Computed values

When a random alloy of Ni0.25Mg0.75MoO4 (P2/c) is calculated with r2SCAN+U, the average first-neighbour Ni–O interatomic distance is 2.07 Å and the average first-neighbour Mg–O interatomic distance is 2.09 Å.
When a random substitutional alloy of RhAl₁₋ₓInₓ (x = 0.267) (#221) is calculated with r2SCAN, the average first-neighbour Rh–Al interatomic distance is 2.62 Å and the average first-neighbour Rh–In interatomic distance is 2.69 Å.
When a random substitutional alloy of GdLaSn₂O₇ (#227) is calculated with r2SCAN, the average first-neighbour Gd–O interatomic distance is 2.48 Å and the average first-neighbour La–O interatomic distance is 2.54 Å.
We ran r2SCAN+U on a random substitutional alloy of YₓCa₁₋ₓTiO₃ (x = 0.375) (#62) and found that its average first-neighbour Y–O interatomic distance is 2.43 Å and its average first-neighbour Ca–O interatomic distance is 2.50 Å.
When a random alloy of BaZr0.762Ti0.238O3 (Pm-3m) is calculated with r2SCAN, the average first-neighbour Zr–O interatomic distance is 2.10 Å and the average first-neighbour Ti–O interatomic distance is 2.02 Å.
We ran r2SCAN+rVV10 on a random substitutional alloy of (BiₓIr₁₋ₓ)₂Te₃ (x = 0.875) (#166) and found that its average first-neighbour Bi–Te interatomic distance is 3.16 Å and its average first-neighbour Ir–Te interatomic distance is 2.71 Å.
When a random substitutional alloy of GdVₓTi₁₋ₓO₃ (x = 0.125) (#62) is calculated with r2SCAN+U, the average first-neighbour V–O interatomic distance is 2.07 Å and the average first-neighbour Ti–O interatomic distance is 2.04 Å.
We ran r2SCAN+U on a random alloy of FeGaO3 (R-3c) and found that its average first-neighbour Fe–O interatomic distance is 2.03 Å and its average first-neighbour Ga–O interatomic distance is 2.01 Å.
We ran r2SCAN+U on a random substitutional alloy of YTiₓAl₁₋ₓO₃ (x = 0.625) (#62) and found that its average first-neighbour Ti–O interatomic distance is 2.04 Å and its average first-neighbour Al–O interatomic distance is 1.94 Å.
We ran r2SCAN on a random substitutional alloy of (GdₓLa₁₋ₓ)₂CuO₄ (x = 0.375) (#139) and found that its average first-neighbour Gd–O interatomic distance is 2.28 Å and its average first-neighbour La–O interatomic distance is 2.37 Å.
When a random substitutional alloy of HfₓZr₁₋ₓSe₂ (x = 0.111) (#164) is calculated with r2SCAN+rVV10, the average first-neighbour Hf–Se interatomic distance is 2.67 Å and the average first-neighbour Zr–Se interatomic distance is 2.69 Å.
We ran r2SCAN+rVV10 on a random substitutional alloy of MoₓNb₁₋ₓSe₂ (x = 0.75) (#194) and found that its average first-neighbour Mo–Se interatomic distance is 2.53 Å and its average first-neighbour Nb–Se interatomic distance is 2.58 Å.
We ran r2SCAN+U on a random substitutional alloy of Ba₅V₂.₅Co₂.₅O₁₄ (#12) and found that its average first-neighbour V–O interatomic distance is 1.88 Å and its average first-neighbour Co–O interatomic distance is 1.95 Å.
We ran r2SCAN on a random substitutional alloy of C₁₋ₓSiₓ (x = 0.069) (#227) and found that its mean separation between nearest-neighbor carbon atoms is 1.57 Å, its average first-neighbour C–Si interatomic distance is 1.77 Å and its mean separation between nearest-neighbor silicon atoms is 2.02 Å.
We ran r2SCAN+rVV10 on a random substitutional alloy of CdSnₓGe₁₋ₓAs₂ (x = 0.65) (#122) and found that its average first-neighbour Sn–As interatomic distance is 2.61 Å and its average first-neighbour Ge–As interatomic distance is 2.45 Å.
We ran r2SCAN on a random substitutional alloy of Cu₂SiSe₂.₆₈₈S₀.₃₁₂ (#9) and found that its average first-neighbour Cu–Se interatomic distance is 2.41 Å, its average first-neighbour Cu–S interatomic distance is 2.29 Å, its average first-neighbour Si–Se interatomic distance is 2.32 Å and its average first-neighbour Si–S interatomic distance is 2.21 Å.
When a random substitutional alloy of GaₓB₁₋ₓP (x = 0.967) (#186) is calculated with r2SCAN, the average first-neighbour Ga–P interatomic distance is 2.36 Å and the average first-neighbour B–P interatomic distance is 2.06 Å.
When a random substitutional alloy of GdₓDy₁₋ₓVO₃ (x = 0.25) (#62) is calculated with r2SCAN+U, the average first-neighbour Gd–O interatomic distance is 2.45 Å and the average first-neighbour Dy–O interatomic distance is 2.42 Å.
We ran r2SCAN+U on a random substitutional alloy of LuVₓCo₁₋ₓO₃ (x = 0.75) (#62) and found that its average first-neighbour V–O interatomic distance is 1.99 Å and its average first-neighbour Co–O interatomic distance is 2.07 Å.
When a random substitutional alloy of (InₓDy₁₋ₓ)₂O₃ (x = 0.25) (#206) is calculated with r2SCAN, the average first-neighbour In–O interatomic distance is 2.22 Å and the average first-neighbour Dy–O interatomic distance is 2.28 Å.
We ran r2SCAN on a random substitutional alloy of (InₓDy₁₋ₓ)₂O₃ (x = 0.75) (#206) and found that its average first-neighbour In–O interatomic distance is 2.20 Å and its average first-neighbour Dy–O interatomic distance is 2.26 Å.
When a random substitutional alloy of CoₓRu₁₋ₓGa (x = 0.733) (#221) is calculated with r2SCAN, the average first-neighbour Co–Ga interatomic distance is 2.50 Å and the average first-neighbour Ru–Ga interatomic distance is 2.54 Å.
When a random substitutional alloy of Te₁₋ₓSₓ (x = 0.133) (#152) is calculated with r2SCAN+rVV10, the mean separation between nearest-neighbor tellurium atoms is 2.84 Å, the average first-neighbour Te–S interatomic distance is 2.50 Å and the mean separation between nearest-neighbor sulfur atoms is 2.05 Å.
When the random-alloy phase of CuBS0.75Se1.25 (#122) is calculated with r2SCAN, the average first-neighbour Cu–S interatomic distance is 2.28 Å, the average first-neighbour Cu–Se interatomic distance is 2.38 Å, the average first-neighbour B–S interatomic distance is 1.96 Å and the average first-neighbour B–Se interatomic distance is 2.08 Å.